| Formula | Space group | Case | measured | Theory | Result |
|---|---|---|---|---|---|
| C15 NbBe2 | - | compare: mixture | formation enthalpy -61.09 kJ/mol (298.15 K) | BEEF-vdW | formation energy in BEEF-vdW -0.188 eV per atom; spread of the formation energy over BEEF-vdW's ensemble 0.035 eV per atom; spread of the energy above the mixture of its competing phases 28 meV per atom; share of the ensemble in which it lies below the mixture of its competing phases 24 % |
| Na3PO4 | Pmn21 | - | - | DFT (r2SCAN) | largest coupling of a longitudinal thickness vibration 9.9 %; largest longitudinal piezoelectric strain coefficient 12.8 pC/N; largest longitudinal piezoelectric stress coefficient 0.63 C/m²; largest transverse coefficient e31,f of a clamped film 0.62 C/m²; largest longitudinal piezoelectric voltage coefficient 238.0 mV m/N; largest harvesting figure e31,f²/ε 8.4 GPa |
| Li4Ge4Te3Se3 | Cm | - | - | r2SCAN+rVV10 | volume 23 Å³/atom |
| Cd2P2Se6 | R-3 | - | - | r2SCAN+rVV10 | formation energy -0.4 eV/atom |